Q: What does HSE give for BaCaGe4O10 [P1, No. 1] (remark: doubtful: it includes the strain energy of another functional's geometry)?
A: The ΔH_mix relative to CaGe2O5 (P-1) and BaGe2O5 (P-1) is 8.527 meV/atom.